DFT (PBEsol) predicts that half-Heusler LiMgSb (space group F-43m) has a density of 3.524 g/cm³, a mean distance to the nearest neighbour of 2.861 Å, a lattice constant a of 6.607 Å and a mean distance from the Sb site to its 8 nearest neighbours of 2.861 Å. As measured, it has a = 6.62 Å (MgAgAs type).

DFT (r2SCAN) gives Zr2NbRuN4 (space group Pmm2, No. 25) a density of 7.713 g/cm³, a mean distance to the nearest neighbour of 2.174 Å, a lattice constant a of 3.087 Å, a lattice constant b of 5.441 Å, a lattice constant c of 5.543 Å and a mean distance from the Ru site to its 6 nearest neighbours of 2.323 Å.

DFT (r2SCAN) gives Al2PAsO8 (space group Cmmm, No. 65) a density of 4.696 g/cm³, a mean distance to the nearest neighbour of 1.753 Å, a lattice constant a of 5.890 Å, a lattice constant b of 6.264 Å, a lattice constant c of 5.517 Å and a mean distance from the As site to its 6 nearest neighbours of 1.833 Å.

DFT (r2SCAN) predicts that Ta2ZrN3 (space group P-62c, No. 190) has a density of 11.45 g/cm³, a mean distance to the nearest neighbour of 2.093 Å, a lattice constant a of 5.284 Å, a lattice constant c of 5.943 Å and a mean distance from the Zr site to its 6 nearest neighbours of 2.215 Å.

DFT (r2SCAN) gives RhCu2Zn4 (space group I4/mmm, No. 139) a density of 8.209 g/cm³, a mean distance to the nearest neighbour of 2.567 Å, a lattice constant a of 5.355 Å, a lattice constant c of 6.935 Å and a mean distance from the Cu site to its 12 nearest neighbours of 2.736 Å.

DFT (r2SCAN) gives BaPtCu (space group P-6m2, No. 187) a density of 8.875 g/cm³, a mean distance to the nearest neighbour of 2.801 Å, a lattice constant a of 4.353 Å, a lattice constant c of 4.516 Å and a mean distance from the Cu site to its 3 nearest neighbours of 2.513 Å.

DFT (r2SCAN) gives Ag4Au2TaNbSe4S4 (space group Pmm2, No. 25) a density of 5.687 g/cm³, a mean distance to the nearest neighbour of 2.443 Å, a lattice constant a of 8.494 Å, a lattice constant b of 8.931 Å, a lattice constant c of 5.941 Å and a mean distance from S to its 4 nearest neighbours of 2.476 Å.

DFT (r2SCAN) predicts that Ge5Sn (space group I-4m2, No. 119) has a density of 5.381 g/cm³, a mean distance to the nearest neighbour of 2.505 Å, a lattice constant a of 4.119 Å, a lattice constant c of 17.53 Å and a mean distance from the Sn site to its 4 nearest neighbours of 2.609 Å.

DFT (r2SCAN) predicts that Ge7S5Se2 (space group R-3m) has a density of 4.819 g/cm³, a mean distance to the nearest neighbour of 2.720 Å, a lattice constant a of 3.862 Å, a lattice constant c of 66.16 Å and a mean distance from the Ge site to its 6 nearest neighbours of 2.730 Å.

DFT (r2SCAN) predicts that In2SnO5 (space group Cmcm, No. 63) has a density of 6.286 g/cm³, a mean distance to the nearest neighbour of 2.066 Å, a lattice constant a of 4.019 Å, a lattice constant b of 10.73 Å, a lattice constant c of 10.50 Å and a mean distance from the Sn site to its 6 nearest neighbours of 2.081 Å.

DFT (r2SCAN) predicts that Zr3Pd5AuAl3 (space group Imm2, No. 44) has a density of 8.909 g/cm³, a mean distance to the nearest neighbour of 2.716 Å, a lattice constant a of 4.619 Å, a lattice constant b of 13.46 Å, a lattice constant c of 6.499 Å and a mean distance from Au to its 8 nearest neighbours of 2.819 Å.

DFT (r2SCAN) gives Os6AlSi (space group P4/mmm, No. 123) a density of 17.83 g/cm³, a mean distance to the nearest neighbour of 2.683 Å, a lattice constant a of 3.822 Å, a lattice constant c of 7.628 Å and a mean distance from the Os site to its 12 nearest neighbours of 2.701 Å.

DFT (PBEsol) gives PbLaO2F (space group P21/m) a density of 6.787 g/cm³, a mean distance to the nearest neighbour of 2.376 Å, a lattice constant a of 6.661 Å, a lattice constant b of 3.928 Å, a lattice constant c of 7.869 Å and a β of the conventional cell of 109.3 °.

DFT (r2SCAN) predicts that NbTaAl10 (space group P312, No. 149) has a density of 4.706 g/cm³, a mean distance to the nearest neighbour of 2.782 Å, a lattice constant a of 4.977 Å, a lattice constant c of 8.944 Å and a mean distance from the Ta site to its 12 nearest neighbours of 2.826 Å.

DFT (PBEsol) gives AgSnSb2 (space group Cmmm, No. 65) a density of 7.676 g/cm³, a mean distance to the nearest neighbour of 2.833 Å, a lattice constant a of 5.890 Å, a lattice constant b of 8.258 Å, a lattice constant c of 4.181 Å and a mean distance from the Ag site to its 6 nearest neighbours of 2.845 Å.

hybrid DFT (HSE06) predicts that BaAg2S2 (space group I41/amd, No. 141) has a density of 5.089 g/cm³, a mean distance to the nearest neighbour of 2.531 Å, a lattice constant a of 6.464 Å, a lattice constant c of 13.03 Å and a mean distance from the S site to its 2 nearest neighbours of 2.379 Å.

DFT (r2SCAN) predicts that Ti4PtZn (space group P4/mmm, No. 123) has a density of 7.830 g/cm³, a mean distance to the nearest neighbour of 2.733 Å, a lattice constant a of 3.100 Å, a lattice constant c of 9.970 Å and a mean distance from the Pt site to its 8 nearest neighbours of 2.727 Å.

DFT (r2SCAN) predicts that NbTiN (space group P4/nmm, No. 129) has a density of 6.590 g/cm³, a mean distance to the nearest neighbour of 2.058 Å, a lattice constant a of 3.130 Å, a lattice constant c of 7.964 Å and a mean distance from the Ti site to its first shell of neighbours of 1.998 Å.

DFT (r2SCAN) predicts that RuCu2Ti (space group F-43m) has a density of 8.688 g/cm³, a mean distance to the nearest neighbour of 2.578 Å, a lattice constant a of 5.954 Å and a mean distance from the Ti site to its 8 nearest neighbours of 2.578 Å.

hybrid DFT (HSE06) gives Ca4SbTe2Cl (space group I4/mmm, No. 139) a density of 3.787 g/cm³, a mean distance to the nearest neighbour of 3.110 Å, a lattice constant a of 6.269 Å, a lattice constant c of 12.78 Å and a mean distance from Ca to its 6 nearest neighbours of 3.155 Å.

hybrid DFT (HSE06) predicts that Fr2Rb2Cu3AgTe4 (space group Cm) has a density of 5.720 g/cm³, a mean distance to the nearest neighbour of 3.038 Å, a lattice constant a of 23.87 Å, a lattice constant b of 4.605 Å, a lattice constant c of 7.995 Å and a β of the conventional cell of 109.6 °.

DFT (r2SCAN) gives LaAg4Zn2 (space group I4/mmm, No. 139) a density of 8.737 g/cm³, a mean distance to the nearest neighbour of 2.775 Å, a lattice constant a of 7.051 Å, a lattice constant c of 5.361 Å and a mean distance from the Zn site to its 10 nearest neighbours of 2.842 Å.

DFT (r2SCAN) predicts that CsI (space group P63/mmc) has a density of 2.922 g/cm³, a mean distance to the nearest neighbour of 3.833 Å, a lattice constant a of 6.639 Å, a lattice constant c of 7.738 Å and a shortest distance from Cs to another atom of 3.833 Å. As measured, CsI (CsCl type, Pm-3m) has a density of 4.51 g/cm³.

hybrid DFT (HSE06) predicts that B2Al2NAs2P (space group P1, No. 1) has a density of 3.972 g/cm³, a mean distance to the nearest neighbour of 1.866 Å, a lattice constant a of 4.956 Å, a lattice constant b of 4.968 Å, a lattice constant c of 5.677 Å and a mean distance from P to its 2 nearest neighbours of 2.006 Å.